CsPd3B (P6/mmm); r²SCAN; calculated density: 7.07 g/cc; E_coh: 3.79 eV/atom; density of states at the Fermi level: 0.357 per eV per atom